Simulation summary

We ran HSE06 on Na8As2Te (Immm) and found that its calculated band gap E_g is 0.92 eV.